DFT results

compound	case	theory	remark	result
aqueous cleavage of the Si-O bond of Si(OH)3-OSO2OH (a cluster model of SiO2 in sulfuric acid) by water	3 additional explicit water molecules, pure water, associative mechanism	ωB97M-V/SMD//B3LYP-D4	this method missed its lab check	gas-phase electronic part of the Gibbs energy barrier at 25 °C 83.7 kJ/mol; continuum solvation part of the Gibbs energy barrier at 25 °C -42.1 kJ/mol; zero-point part of the Gibbs energy barrier at 25 °C -6.6 kJ/mol; thermal enthalpy part of the Gibbs energy barrier at 25 °C -3.2 kJ/mol; entropic (-TΔS) part of the Gibbs energy barrier at 25 °C 5.7 kJ/mol
clean Cu(111)	Si atom (bonded to 4 H, and to 2 Cu of the surface) of intact adsorbed SiH4, adsorbed at an areal density of 1.14/nm²	PBEsol ΔSCF on r2SCAN+rVV10 geometries	not checked against measurements	core-level Si 2p3/2 binding-energy shift (relative to Si bonded to 4 H in gaseous SiH4, after adding the adsorbate-free surface's work function) -2.06 eV
free-standing wz-ZnO(0001) (bulk space group P6_3mc, thickness of 7 cation layers)	without adsorbed species	r2SCAN+rVV10	not checked against measurements	polar displacement in the film's middle as a share of the bulk's (along the bulk's direction) 78 %; polar displacement of the cations relative to the anions in the film's middle (in-plane magnitude) 0.000 Å; polar displacement of the cations relative to the anions in the film's middle (toward the positive face) 0.485 Å
hydroxylated α-cristobalite SiO2(101) with 4.9 single silanols per nm²	reaction O-Hf(NEt2)3* + NH3 → O-Hf(NH2)(NEt2)2* + HNEt2 (co-reactant's ligand exchange; following O-H* + Hf(NEt2)4 → O-Hf(NEt2)3* + HNEt2; the grafted Hf is bonded to one O and one OH of the surface), 1.63 nm² supercell	transition-state theory on rev-vdW-DF2//r2SCAN+rVV10	r2SCAN+rVV10 missed its lab check on barriers; a higher saddle may lie on the way; a lower path may exist	log10 of the rate of crossing the barrier in s⁻¹ (from the gas at 1 Torr, per free site, 100 °C) -3.8; log10 of the rate of crossing the barrier in s⁻¹ (from the gas at 1 Torr, per free site, 200 °C) -2.6; log10 of the rate of crossing the barrier in s⁻¹ (from the gas at 1 Torr, per free site, 300 °C) -1.8; log10 of the rate of crossing the barrier in s⁻¹ (from the gas at 1 Torr, per free site, 400 °C) -1.2; log10 of the rate constant of crossing the barrier in s⁻¹ (from the adsorbed state, 100 °C) -0.9; log10 of the rate constant of crossing the barrier in s⁻¹ (from the adsorbed state, 200 °C) 2.0
amorphous Si3N4 with 4.3 NH2 and 4.3 NH per nm²	reaction N-H* + MoO2Br2 → N-MoO2Br* + HBr at a full inhibitor layer of acetylacetone (enol) (bound by Hacac + NH2* → C5H7O2* + NH3; 3.4 per nm²), 1.16 nm² cell	rev-vdW-DF2//r2SCAN+rVV10	not checked against measurements; its edge-sharing tetrahedra may be unusually reactive; one patch of a glass that a learned potential made; other bonds change too; the slab has a lower form	reaction energy (from the separated reactants to the adsorbed products) 0.37 eV
gaseous CrMe	name: methylchromium	binary-encounter-Bethe (BEB) theory on Hartree-Fock orbitals with an ωB97M-V threshold	not checked against measurements; Hartree-Fock's electronic state may differ from DFT's	total electron-impact ionization cross section at 50 eV 6.90 Å²; total electron-impact ionization cross section at 70 eV 7.11 Å²; total electron-impact ionization cross section at 100 eV 6.88 Å²; total electron-impact ionization cross section at 200 eV 5.55 Å²; total electron-impact ionization cross section at 500 eV 3.36 Å²; total electron-impact ionization cross section at 1000 eV 2.07 Å²
amorphous La2Si2O7 network	reaction La-O + H2O → La-OH + H-O of one molecule with one La-O bond, one typical site with d(La–O) = 2.51 Å, CN(attacked La) = 7 O, CN(leaving O) = 1 Si + 2 La, angles at O = 97° and 136° to this bond	PBE0-D3(BJ) on r2SCAN+rVV10 geometries	not checked against measurements; a learned potential made the glass; other bonds change too; the search is unsure in glasses with a metal	energy of the molecule beside the bond before it reacts (relative to the free gas and the empty glass) -0.28 eV
non-crystalline In–Ga–Zn oxide with [In]:[Ga]:[Zn] = 1:2:1	Ga atom (bonded to 4 O; 3.06 Å from the defect) (the lower in shift of 2 such) at interstitial H (charge +1; as a hydroxyl; nearest metals Ga at 2.4 Å, Ga at 2.4 Å, Zn at 2.4 Å, Ga at 2.7 Å and Zn at 2.8 Å)	r2SCAN	not checked against measurements; a learned potential made the glass; without the cell's charged background, about 0.2 eV higher per unit of positive charge; with the core hole its sign may differ	initial-state Ga 1s binding-energy shift (relative to its element's mean in the defect-free film) -0.11 eV; initial-state Ga 1s binding-energy shift (relative to the same atom without the defect) 0.04 eV
ZrF3(NH2)(g) dissociating to ZrF3(g) and NH2(g)	-	ωB97M-V//ωB97X-D3(BJ)	not checked against measurements	bond dissociation energy at 0 K 4.36 eV
interstitial H atom in the vicinity of the a-Al2O3/a-InGaZn4O7 interface	3.9 Å from interface 2 in a-InGaZn4O7, bonded to 1 O for q = +1 and to 1 In + 1 Zn for q = -1	HSE06	one site in one model; a metastable level; its depth differs with its charge; this method missed its lab check	transition level above valence band of amorphous InGaZn4O7 (0/-1) 1.21 eV; transition level below conduction band of amorphous InGaZn4O7 (0/-1) 1.26 eV; transition level above valence band of amorphous Al2O3 (0/-1) 1.43 eV; transition level below conduction band of amorphous Al2O3 (0/-1) 4.01 eV
gaseous MoOF⁻	triplet, anion of: fluorooxomolybdenum	PBE0-D3(BJ)//ωB97X-D3(BJ)	-	electronic energy of the quintet relative to the triplet 0.17 eV
amorphous SiOₓ with x = 1.5 (modelled as Si44O66)	reaction Si-Si + HF → Si-F + H-Si of one molecule with one Si-Si bond, at one 2.34 Å bond picked as typical, with the attacked Si bonded to 2 O and 2 Si, and the leaving Si to 4 Si at angles of 96°, 97° and 104° to the bond	r2SCAN+rVV10	this method missed its lab check on reaction energies; the glass is a bond-switching model	reaction energy (from the free gas and the empty glass, negative if favourable) -0.85 eV
transition state in the aqueous oxidation of the Ge-H bond of GeH3-H by peracetic acid	3 further explicit waters, etchant at 1 mol/L, one-step oxidation; at this point: Ge-O forms, H-O forms, Ge-H breaks and O-O breaks	B3LYP-D4/C-PCM	-	Ge-H distance (bond to the leaving group) 1.643 Å; magnitude of the imaginary frequency 809 cm-1; Ge-O distance (forming bond) 2.975 Å; angle between the forming bond and the bond to the leaving group 7 degrees
a-In-Ga-O (cation ratio In:Ga = 3:1)	In atom (bonded to 6 O at 2.12 to 2.30 Å), no defects, quench #1	r2SCAN	such values missed their lab check, which had only other elements; a learned potential made the glass	quadrupole coupling C_Q of ¹¹⁵In -120 MHz; field-gradient asymmetry η 0.30
aqueous ionization of [Pb(NO3)(H2O)4]⁺ to [Pb(NO3)(OH)(H2O)2] and H⁺ accompanied by H2O loss	ligand, in any protonation state: nitrate	DLPNO-CCSD(T)/CBS//B3LYP-D4 plus ωB97M-V/SMD solvation with no outer waters and a literature proton hydration energy	the same calculation in ωB97M-V/SMD missed its lab check; the method's mean absolute error on like measurements is 4.4 log units	pKa at 25 °C 4.2
gaseous H2CS	name: thioformaldehyde	ωB97M-V//ωB97X-D3(BJ)	not checked against measurements	vertical electron affinity 0.26 eV; adiabatic electron affinity 0.52 eV; anion vertical detachment energy 0.66 eV